DFT results

* Cu (Fm-3m, cubic), isolated 0.51 nm thick (110) slab, 4 atomic layers, 300 K, current along [001]: RPBE on rescaled r2SCAN geometries (remark: not checked against measurements) width-normalised Sharvin conductance G_Sh/W 7.28 G₀/nm, area-normalized ballistic conductance 1.09 ×10¹⁵ S/m², area-normalized ballistic conductance relative to bulk 1.03, ratio of electrical conductivity to that of the bulk for a common constant relaxation time 0.910
* initially bare Au(100), after adsorbing 0.7 Br per nm², reaction HBr(g) → Br(surface) + 1/2 H2(g), 1.34 nm² cell: rev-vdW-DF2//r2SCAN+rVV10 (remark: r2SCAN+rVV10 missed its lab check) mean reaction energy between zero coverage and this coverage -0.82 eV
* the gas-phase dissociative ionization e⁻ + VCl3(SMe) → VCl2(SMe) + Cl⁺ + 2 e⁻: PBE0-D3(BJ)//ωB97X-D3(BJ) (remark: not checked against measurements) thermochemical threshold at 0 K 16.28 eV
* AlCo (Pm-3m, cubic), random distribution of cobalt vacancies, 2.8 per 100 lattice sites, or 6% of the Co sites: DFT-PBEsol N(E_F) 0.34 states/(eV atom)
* amorphous InGaZnO_x (In/Ga/Zn molar ratio 5/1/3), In atom (bonded to 6 O; to 5 O without the defect; 3.60 Å from the defect) at an O vacancy (charge 0; the missing O was bonded to 3 In and 1 Ga; nearest metals In at 2.0 Å, In at 2.1 Å, In at 2.3 Å, Ga at 2.6 Å and In at 3.5 Å): DFT (r2SCAN) (remark: such values missed their lab check, which had only other elements; a learned potential made the glass; it may ionize in a larger cell) ¹¹⁵In NMR quadrupolar coupling parameter C_Q -317 MHz, asymmetry parameter of the nuclear quadrupole interaction 0.27
* wet-etch step in which aqueous HF2⁻ breaks the Si-O bond of the SiO2 cluster model Si(OH)3-OSi(OH)F2, 3 further explicit waters, etchant at 1 mol/L, associative path: r2SCAN-D4/SMD//B3LYP-D4 (remark: this method missed its lab check; the change with temperature is unreliable) log₁₀(k_TST/s⁻¹) per bond (80 °C, [etchant] = 1 M) 7.2
* Al SIA migration along the Σ5(310)[001] STGB in RuAl (CsCl prototype): DFT-PBEsol (remark: not checked against measurements; may depend on the cell's width) migration energy along [1-30] 3.00 eV
* fcc Ir (Fm-3m, cubic), diffusion of the Zn_Ir-V_Ir complex, path: the lowest for long-range travel: DFT-PBEsol (remark: a rival form or path lies close; this method missed its lab check) migration barrier at a hydrostatic volumetric strain of -1.5% 2.620 eV, migration barrier at a hydrostatic volumetric strain of +1.5% 2.470 eV, activation energy for migration in the most favorable orientation, (111) biaxial strain of -2% 2.592 eV, activation energy for migration in the most favorable orientation, (111) biaxial strain of +2% 2.268 eV, E_m under [100] uniaxial stress at -1% strain (most favourable orientation) 2.500 eV, E_m under [100] uniaxial stress at +1% strain (most favourable orientation) 2.409 eV
* amorphous InGaZnO_x (In/Ga/Zn molar ratio 4/1/1), O atom (bonded to 2 In and 1 Ga; 2.80 Å from the defect) at an O vacancy (charge +2; the missing O was bonded to 4 In; nearest metals In at 2.3 Å, In at 2.3 Å, In at 2.5 Å, In at 2.6 Å and Ga at 3.7 Å): HSE06 on r2SCAN geometries (remark: such values missed their lab check; a learned potential made the glass) electric quadrupole coupling constant C_Q of the O-17 nucleus 5.20 MHz
* NH3(ads) → NH2(ads) + H(ads) on Rh(111) at a CH2CHCH2 precoverage of 3.0 nm⁻², 1.01 nm² cell: optB88-vdW//rev-vdW-DF2 (remark: the same calculation in rev-vdW-DF2 missed its lab check on clean surfaces' barriers) forward barrier E_a,fwd, referenced to the adsorbed reactant 1.26 eV, reverse reaction barrier with respect to separately adsorbed products 1.19 eV, TS energy vs. gas-phase reactant 0.48 eV, transition-state destabilisation relative to the clean surface, both energies referenced to the gas (positive = less stable) 0.19 eV
* V_OH defect (one H inside an O vacancy) in amorphous In2O3: DD-PBE0 (remark: a learned potential made the glass; not checked against measurements; in r2SCAN it would probably ionise first at some sites) standard deviation across sites of the minimum activation energy for a single hop of H from a metal to a hydroxyl, in the +1 charge state 0.28 eV
* p(2×2)-reconstructed clean Si(100) with buckled dimers, one impact of a neutral 50 eV Ar atom, incident along the normal, on a line that passes 1.79 Å from Si at the top and 0.84 Å from Si 1.4 Å below the top, slab at 0 K, depths below the host's highest atom, negative above it: r2SCAN molecular dynamics (remark: one trajectory, not a mean) depth of the projectile at t = 0.8 fs -3.32 Å, depth of the projectile at t = 5 fs -2.67 Å, depth of the projectile at t = 9.2 fs -2.02 Å, depth of the projectile at t = 13.4 fs -1.37 Å, depth of the projectile at t = 17.8 fs -0.72 Å, depth of the projectile at t = 22.3 fs -0.08 Å
* gas-phase ion-pair formation e⁻ + SeHMe → SeMe⁺ + H⁻ + e⁻: r2SCAN-D4//ωB97X-D3(BJ) (remark: not checked against measurements) thermochemical threshold at 0 K 11.25 eV
* the gas-phase reaction Al(CH3CH2CH2CH2)(CH3)2 → AlH(CH3)2 + CH3CH2CHCH2: r2SCAN+rVV10//PBE0-D3(BJ) (remark: the same calculation in ωB97M-V missed its lab check on main-group barriers; the saddle lies below the separated products) activation enthalpy at 298 K (one step) 100.8 kJ mol⁻¹
* O_i in a-In-Ga-Zn-O (In:Ga:Zn = 2:1:3), at a site where it rests at charge 0 as a peroxide ion, with O bonded to In at 2.16 Å, In at 2.25 Å, In at 2.29 Å, and O bonded to Zn at 2.07 Å, Zn at 2.10 Å: hybrid DFT (HSE06) (remark: a learned potential made the glass; not checked against measurements, and a related check on crystals missed; the RPA puts such levels lower in energy; one site in one model; includes a lasting rearrangement of the glass) trap depth E_c − E_t (0/2−) 0.77 eV
* (101) surface of α-cristobalite SiO2 with a single-silanol density of 4.9 nm⁻², O atom (in C9H17HfN2O3; bonded to 2 O) of the adsorbed product of the step O-Hf(C5H5)(NMe2)2* + O3 → O-Hf(C5H5)(NMe2)(NMeCH2-OOOH)* (earlier: HfCp(NMe2)3 binds at O-H and loses NMe2 as HNMe2), coverage 0.61 per nm²: r2SCAN ΔSCF on r2SCAN+rVV10 geometries (remark: not checked against measurements; the product may have lower forms; less sure, as electrons probably drifted into a level that the hole pulls down) core-level O 1s binding-energy shift (relative to O bonded to 2 O in gaseous O3) -6.60 eV, final-state (screening) part of the O 1s shift (relative to O bonded to 2 O in gaseous O3) -2.19 eV
* adsorbed Si2 on the Ru/Si-terminated (110) surface of CsCl-type RuSi: rev-vdW-DF2 minimum Si-Si bond length between adsorbate and surface 2.35 Å, shortest Si-Ru distance (adsorbate Si, surface Ru) 2.47 Å, d_Si–Si of the adsorbed species 2.55 Å
* Sn-N bond breaking by aqueous HF etchant on surface-oxidized Sn nitride (surface cluster model Sn(OH)3-NHSn(OH)3), 3 further explicit waters, etchant at 1 mol/L, a path on which the metal first binds the new group: ωB97M-V/C-PCM//B3LYP-D4 (remark: this method missed its lab check; the change with temperature is unreliable; the metal has fewer neighbors than in many solids, so may react far more easily than its film; the metal may hold too few waters; ωB97M-V's barriers on metals are below measured ones; forms with a further bridge, which can be much lower, were left out) log₁₀(k_TST/s⁻¹) per bond (80 °C, [etchant] = 1 M) 4.9
* amorphous In-Ga-Zn oxide (In:Ga:Zn = 5:1:6), Zn atom (bonded to 5 O; 3.00 Å from the defect) at interstitial H (charge -1; as H on metal; nearest metals Zn at 1.6 Å, In at 2.0 Å, Zn at 3.0 Å, Ga at 3.1 Å and Zn at 3.2 Å): HSE06 on r2SCAN geometries (remark: such values missed their lab check; a learned potential made the glass; usually not the lowest form at this charge) zinc-67 quadrupolar coupling C_Q -12.8 MHz
* gaseous NtBu⁻, doublet, anion of: tert-butylnitrene: ωB97X-D3(BJ) ZPE 3.276 eV
* interstitial H2 molecule in a-InGaZnO of composition In:Ga:Zn = 2:1:2, mean over sites beside voids, Fermi level at the conduction band minimum, against H2 gas: HSE06 (relaxed in HSE06) (remark: a learned potential made the glass; not checked against measurements) formation energy of the 0 charge state without dissociation of H2 0.26 eV
* the gas-phase ion-pair formation e⁻ + GaMe2(NSi2H6) → GaMe2⁺ + NSi2H6⁻ + e⁻: B2GP-PLYP-D3(BJ)//ωB97X-D3(BJ) (remark: not checked against measurements) thermochemical threshold at 0 K 7.36 eV
* H segregant at the N-terminated Ru(0001)/TiN(111) coincidence interface, one solute atom per 1.01 nm², matched at 16:13 surface cells, rotated by 13.9°, TiN strained by 0.3% and 0.3%: RPBE (remark: the same calculation in r2SCAN missed its lab check; an idealized interface, with no sites tried inside the TiN) Rice-Wang strengthening energy per solute atom (positive = strengthening, negative = embrittling), solute remaining on the Ru surface -0.96 eV
* Ge(100)-(2×1), with one H on each dimer atom, reaction Ge-H* + ZnEt2 → Ge-ZnEt* + C2H6 (ligand exchange on a hydrogen-ended surface), 1.28 nm² cell: transition-state theory on rev-vdW-DF2//r2SCAN+rVV10 (remark: not checked against measurements) log k (base 10, s⁻¹) referenced to the adsorbed state, T = 100 °C -1.1, log k (base 10, s⁻¹) referenced to the adsorbed state, T = 200 °C 1.8, log k (base 10, s⁻¹) referenced to the adsorbed state, T = 300 °C 3.8, log k (base 10, s⁻¹) referenced to the adsorbed state, T = 400 °C 5.1
* the gas-phase ligand exchange SiCl4 + Al(C2H5)3 → SiCl3CH2CH3 + Al(C2H5)2Cl: transition-state theory with Eckart tunneling on ωB97M-V//ωB97X-D3(BJ) (remark: not checked against measurements) log10 of the high-pressure-limit rate constant (cm³ molecule⁻¹ s⁻¹) at 100 °C -26.3, log10 of the high-pressure-limit rate constant (cm³ molecule⁻¹ s⁻¹) at 200 °C -24.1, log10 of the high-pressure-limit rate constant (cm³ molecule⁻¹ s⁻¹) at 300 °C -22.6, log10 of the high-pressure-limit rate constant (cm³ molecule⁻¹ s⁻¹) at 400 °C -21.5
* sublimation Ru2(C5H4Me)2(CO)4(s) → Ru2(C5H4Me)2(CO)4(g), molecular crystal, space group P21/c, 2 formula units per primitive cell: r2SCAN+rVV10//rev-vdW-DF2 (remark: the same calculation in rev-vdW-DF2 missed its lab check on differences between like compounds) magnitude of the static lattice energy (vibrations neglected) 141.1 kJ mol⁻¹, Δ_subH at 298 K (approximated by static Δ_subE − 2RT) 136.1 kJ mol⁻¹
* third intermediate in the aqueous cleavage of the Si-N bond of Si(NH2)2-NH in the ring Si(NH2)2NH(SiH2NH)2 (a cluster model of silicon nitride) by F⁻, 3 further explicit waters, etchant at 1 mol/L, associative path; at this point: adduct: B3LYP-D4/C-PCM Si–N distance to the leaving group 2.041 Å, d(Si–F) of the new bond 1.733 Å, ∠(new ligand–central atom–leaving group) 177 degrees
* gas-phase DEA reaction ZnCl2(NH3) + e⁻ → ZnCl(NH3) + Cl⁻: PBE0-D3(BJ)//ωB97X-D3(BJ) (remark: not checked against measurements) thermochemical threshold at 0 K 1.06 eV
* gas-phase protolysis Rh(C2H4)2(acac) + CH3OH → Rh(C2H4)2(CH3O) + Hacac, Hacac: acetylacetone (enol), acac: acetylacetonate: collision-limit rate theory on ωB97M-V//ωB97X-D3(BJ) (remark: this method missed its lab check on rates; no saddle was found, and the real rate may be far lower) log10 of an upper limit on the rate constant (cm³ molecule⁻¹ s⁻¹) at 100 °C in the high-pressure limit -26.5, log10 of an upper limit on the rate constant (cm³ molecule⁻¹ s⁻¹) at 200 °C in the high-pressure limit -22.5, log10 of an upper limit on the rate constant (cm³ molecule⁻¹ s⁻¹) at 300 °C in the high-pressure limit -19.8, log10 of an upper limit on the rate constant (cm³ molecule⁻¹ s⁻¹) at 400 °C in the high-pressure limit -18.0
* OH⁻ attack on GeH(SiH3)F–H (molecular model of SiGe) in water with rupture of the Ge–H bond, 3 further explicit waters, etchant at 1 mol/L, associative path: ωB97M-V/SMD//B3LYP-D4 (remark: this method missed its lab check; the change with temperature is unreliable; ωB97M-V's barriers for Ge and SiGe are far above those from measured etch rates) Gibbs free energy barrier at 80 °C (largest rise from the reactants or any preceding minimum) 99.2 kJ mol⁻¹, log₁₀(k_TST/s⁻¹) per bond (80 °C, [etchant] = 1 M) -1.8
* copper adatom on ruthenium (0001): r2SCAN+rVV10 (remark: the program warned about an electronic state) d_min(adatom–Ru) at the saddle point of the lowest-energy hopping path 2.43 Å, vertical distance above the clean surface's outermost atom at the saddle of the minimum-barrier hop 1.97 Å, Bader charge at the saddle point of the lowest-barrier hop 0.08 e, magnitude of the Hirshfeld atomic spin population N↑ − N↓ of the adatom at the easiest hop's saddle point 0.00 Bohr magnetons
* fluorine-on-oxygen substitutional defect in InGaZnO4 (amorphous, low density, 4.75 g/cm³), at an O site originally bonded to Ga at 1.83 Å, Ga at 1.85 Å, Zn at 1.90 Å: HSE06 (relaxed in HSE06) (remark: a learned potential made the glass; not checked against measurements; one site in one model) trap depth E_c − E_t (+/−) -0.34 eV